DFT results

Within r2SCAN+rVV10, K5PaS5 (space group C2/m) is found to have an energy separation between the two highest valence bands of 0.00 eV.
Na2SnH2F8 (space group C2/m) was studied in r²SCAN, where its tin 5s occupation number per atom equals 0.5, its occupied Sn 5s band center relative to the valence band maximum equals -5.04 eV, its tin 5p occupation number per atom equals 0.7, its occupied Sn 5p band center relative to the valence band maximum equals -2.65 eV, its hydrogen 1s occupation number per atom equals 0.3 and its occupied H 1s band center relative to the valence band maximum equals -5.11 eV.
AsS2 (space group C2/m) was studied in r2SCAN+rVV10, where its mean Bader atomic volume of arsenic equals 18.1 Å^3 and its mean Bader atomic volume of sulfur equals 23.2 Å^3.
CsRbVS3 (space group C2/m) was studied in r2SCAN + SOC, where its magnitude of the valence-band spin splitting equals 0.00 meV, its linear spin-splitting coefficient for holes equals 0.00 eV Å, its SOC-induced conduction-band spin splitting equals 0.00 meV and its conduction-band spin-splitting coefficient α equals 0.00 eV Å.
Sn3TeSe3 (space group P21/m) was studied in r2SCAN+rVV10, where its mean Bader charge on tin atoms equals 0.96 e, its mean Bader charge on tellurium atoms equals -0.61 e and its mean Bader charge on selenium atoms equals -0.76 e.
C8H14Cl4CuN4S2 (space group P-1) was studied in r2SCAN+rVV10, where its copper 3d occupation number per atom equals 9.3, its occupied Cu 3d band center relative to the valence band maximum equals -2.33 eV, its carbon 2p occupation number per atom equals 2.7, its occupied C 2p band center relative to the valence band maximum equals -5.37 eV, its nitrogen 2p occupation number per atom equals 3.8 and its occupied N 2p band center relative to the valence band maximum equals -6.58 eV.
Within r2SCAN+U shifted to the HSE06 gap, KCrF3 (space group P4/mmm) is found to have a direct absorption edge (α = 1 μm⁻¹) of 3.92 eV, a calculated absorption onset relative to the band gap of 0.21 eV, a direct absorption edge (α = 10 μm⁻¹) of 6.51 eV, an α_dir(589 nm) of 0.00 per μm and an ideal PCE at 0.5 μm absorber thickness (direct transitions only) of 0.1 %.
Within r²SCAN, HfZrIrCu (space group F-43m) is found to have a mean Bader charge on hafnium atoms of 1.60 e, a mean Bader charge on zirconium atoms of 1.59 e, a mean Bader charge on iridium atoms of -2.43 e and a mean Bader charge on copper atoms of -0.77 e.
SmPN3 (space group C2/c) was studied in r²SCAN, where its mean Bader atomic volume of samarium equals 15.9 Å^3, its mean Bader atomic volume of phosphorus equals 3.5 Å^3 and its mean Bader atomic volume of nitrogen equals 14.4 Å^3.
Rb2CeCl4F2 (space group C2/m) was studied in r2SCAN+rVV10, where its principal EFG component Vzz at the Rb site equals 2.36 ×10²¹ V/m², its Rb quadrupolar asymmetry parameter ηQ equals 0.92, its absolute value of the nuclear quadrupole coupling constant of rubidium equals 7.62 MHz, its maximum rubidium nuclear quadrupole resonance (NQR) frequency equals 4.31 MHz, its principal EFG component Vzz at the Ce site equals -19.7 ×10²¹ V/m² and its Ce quadrupolar asymmetry parameter ηQ equals 0.23.
Within r2SCAN+U, BiMn3(BO3)4 (space group C2) is found to have an energy above the convex hull of 24 meV per atom, a density of 4.93 g/cm^3 and an E_form (SOC) of -2.240 eV per atom.
C22H22MnN8O6S2 (space group P-1) was studied in r2SCAN+rVV10, where its elastic constant C11 equals 17.9 GPa, its elastic constant C12 equals 7.1 GPa, its elastic constant C13 equals 10.2 GPa, its elastic constant C22 equals 29.7 GPa, its elastic constant C23 equals 13.7 GPa and its elastic constant C33 equals 29.6 GPa.